With PBEsol on rescaled r2SCAN geometries, we obtain for the Si_Mo–F_Mo pair (with F off-center) in Mo in Im-3m, #229 (3.34 Å pair in a 108-site cell, parent sites 2.73 Å apart, 1 host atom common to both first shells, F–Mo coordination number 5) (remark: the same calculation in r2SCAN missed its lab check on indium's pairs in Cu and Ag; may include binding to the vacancy beside F) a binding energy (positive if they attract) of 0.120 eV. Calculations on the Ir-H pair (Ir on Cu's site and interstitial H) in Cu in Fm-3m (108-site supercell, 1.69 Å apart, sharing 3 host neighbours, H beside 3 Cu) with PBEsol on rescaled r2SCAN geometries (remark: not checked against measurements) yield a binding energy (positive if they attract) of -0.139 eV. Calculations on the substitutional-interstitial Mo-H pair (Mo on the Ru site) in Ru in P6<sub>3</sub>/mmc, #194 (supercell of 96 sites, pair distance 1.99 Å, 4 shared host neighbours, H with 5 neighbouring Ru) with RPBE on rescaled r2SCAN geometries (remark: not checked against measurements) yield a binding energy (positive if they attract) of 0.041 eV.